When calcium and titanium co-doped zinc blende AlN, 16.7 at.% Ca and 16.7 at.% Ti on the cation sublattice (0 GPa, Al$_{32}$Ca$_8$Ti$_8$N$_{48}$ quasirandom supercell, single configuration) is calculated with DFT-PBEsol (remark: not checked against measurements), the lattice constant a is 4.543 Å.

We ran DFT (LDA) on TiO$_2$ in the rutile structure with Sn occupying 1 of the Ti sites in 8 formula units ((110) layer lattice-matched to SnO$_2$ by in-plane strain, Cm symmetry, axes labeled as in ideal rutile with a no longer than b) (remark: not checked against measurements) and found that its lattice constant a is 4.567 Å, its lattice constant b is 4.567 Å, its lattice constant c is 3.192 Å, its volume per formula unit is 33.21 Å³ and its largest deviation of a cell angle from 90° is 4.0 degrees.